{"compound": "the gas-phase ion-pair formation e⁻ + HfOBr → HfBr⁺ + O⁻ + e⁻", "method": "CCSD(T)//ωB97X-D3(BJ)", "remark": "not checked against measurements", "0 K thermochemical threshold energy [eV]": 13.13}
{"compound": "clean α-Al₂O₃(0001) surface", "system": "surface Al atom (bonded to 3 O, and to O of the adsorbate; 0.3 Å above the adsorbate-free surface's top heavy atom) beside intact adsorbed HCOOH, surface coverage 0.73 nm⁻²", "method": "r2SCAN ΔSCF on r2SCAN+rVV10 geometries", "remark": "its calibration, in a metal, may not carry over; at best metastable, as a reacted form is lower", "Al 2p3/2 core-electron binding energy (CEBE) from the adsorbate-free substrate's vacuum level on a scale anchored to one measured line [eV]": 78.65}
{"compound": "β-Si₃N₄", "space_group": "P6₃/m", "system": "substitutional Sb on the N site, 3-fold Si-coordinated N site, mean distance 1.74 Å, total magnetic moment 1 μB for q = -3 and 0 μB for q = -4", "method": "r2SCAN + one-dimensional multiphonon theory with HSE06 coupling", "remark": "it has rearranged away from the named sites; one charge is never the lowest (negative U); an unsure charge correction; the repulsion is overstated; such values missed their lab check badly, and real capture can be far faster", "electron capture cross section by direct multiphonon emission at 300 K for the defect in charge state -3 [cm²]": 6.5e-22}
{"compound": "amorphous oxide of In and Ga in the atomic ratio 2:1", "system": "In atom (bonded to 6 O at 2.05 to 2.60 Å), pristine, quenched model 2", "method": "LAK on r2SCAN geometries", "remark": "such values missed their lab check, which had only other elements; a learned potential made the glass", "quadrupole coupling constant C_Q of ¹¹⁵In [MHz]": -351}